formula & case & functional & remark & segregation energy relative to a substitutional site in bulk IrAl (negative = favorable segregation) [eV] \\
\hline
Ir substituting for Al at the metastable form of the coincidence interface of IrAl(110) with O-terminated α-quartz SiO2(0001) & substituting for Al 3.6 Å from the interface plane, one antisite atom per 1.27 nm², matched at 10:6 surface cells, rotated by 0°, SiO2 strained by 1.4% and -0.6% & DFT (r2SCAN) & not checked against measurements; an idealized interface, with no sites tried inside the SiO2; the partner has distorted; the clean interface may be only metastable; the host has moments that may be an artifact & -0.72 \\
Cl substituting for Al at the Σ5 (310)[001] symmetric tilt grain boundary in IrAl with the CsCl structure & substituting for Al 0.8 Å from the boundary plane, one solute atom per 0.85 nm² & DFT (r2SCAN) & not checked against measurements; the solute relaxes over 1 Å off that site & -2.81 \\